r2SCAN predicts that LaY2Ir (Pnma) has a field gradient Vzz (Ir) of 33.8 ×10²¹ V/m², a field gradient's asymmetry (Ir) of 0.38, a quadrupole coupling size (Ir) of 667 MHz and a highest NQR line (Ir) of 341 MHz. r2SCAN gives trigonal HgLi2Rb3F8 (P-3m1) a spin wave stiffness of 404 meV Å² and an exchange stiffness of 0.68 pJ/m. r2SCAN predicts that tetragonal Ir9HfSc2 (P4/mmm) has a field gradient Vzz (Hf) of -1.20 ×10²¹ V/m², a quadrupole coupling size (Hf) of 97.4 MHz and a highest NQR line (Hf) of 20.9 MHz. r2SCAN with HSE06 band edges gives Ta at the Ti position in hexagonal TiBaO3 (site 2a at 0 0 0) (remark: further charges may be stable; The perfect crystal gains by a distortion that a defect or a carrier set off in another calculation, so it is probably unstable at 0 K, and these numbers are for the undistorted form) a transition level above valence band (+1/0) of 3.31 eV. r2SCAN predicts that orthorhombic Y4C2Sb (Cmcm) has a magnetic moment of 0.00 μB/atom. r2SCAN predicts that the 193Ir Mössbauer spectrum of Ti4IrGa (C2/m) has a quadrupole splitting (Ir) of -2.29 mm/s, a field gradient Vzz (Ir) of -14.2 ×10²¹ V/m² and a field gradient's asymmetry (Ir) of 0.51. r2SCAN predicts that tetragonal In2PtRhBa (P4/nmm) has a field gradient Vzz (Pt) of -11.2 ×10²¹ V/m² and a field gradient's asymmetry (Pt) of 0.00. r2SCAN with HSE06 band edges predicts that Ho at the Ba position in rhombohedral Ba7ZrB6O18 (R-3) (site 3a at 0 0 0, in the growth that favours it most) (remark: further charges may be stable) has a formation energy with Fermi level in mid gap of -0.56 eV.